First-principles data

At the SevenNet-l3i5 (machine-learned potential) level, the (11-20) surface of SnGeSe2 in R3m (4.1 Å film) shows a surface formation energy of 0.13 J/m².
According to HSE06@PBE, the (112̄0) face of hexagonal YSeH in P6̄m2 (9.5 Å film) has a calculated minimum direct energy gap of 2.524 eV.
According to PET-OMAD-S (machine-learned potential), a neutral Zr vacancy in epsilon-ZrH2 in I4/mmm (24-atom cell, H-rich) (remark: doubtful: the cell, or its vacuum, may be too small for this result) has a formation energy E_f of 0.76 eV.
According to MACE-MPA-0 (machine-learned potential), the (101̄0) face of hexagonal HfReSi in P6̄2m (6.0 Å film) has a surface formation energy of 2.79 J/m².
According to GGA-PBE, a thin film exposing the (101̄0) face of GaN (about 14 Å thick, with In for the outermost Ga) has an E_vac − E_VBM of 4.76 eV.
According to PET-OMAD-S (machine-learned potential), monoclinic ordered Cd₀.₅Hg₀.₅ZnPBr₀.₅Cl₀.₅ in Cm has a mean atomic volume of 25.1 Å^3/atom.
According to GGA-PBE, monoclinic ordered Al₀.₅Ga₀.₅N in Cm has a static εr of 9.7.
At the PBE+U level, the (100) face of ramsdellite MnO₂ in Pnma (13.6 Å film) (remark: not the ground state; doubtful: it includes the strain energy of another functional's geometry) shows a surface formation energy of 1.18 J/m².
According to r²SCAN, a thin film exposing the (101̄1) face of CaZn₂Sb₂ (about 14 Å thick, with Sn for the outermost Zn) has a conduction band minimum below the vacuum level of 3.24 eV.
According to PBE0@PBE, the (112̄0) face of trigonal In₂AlSb₃ in P3m1 (9.1 Å film) has a calculated minimum direct energy gap of 2.231 eV.
At the LDA level, the (100) face of orthorhombic TaTiRu₂ in Pmma (6.6 Å film) shows a density of states N(E) averaged over approximately EF ± 0.2 eV of 0.794 states/eV per atom.
At the GGA-PBE level, ilmenite-type CaSnO₃ shows an E_form of -2.25 eV/atom.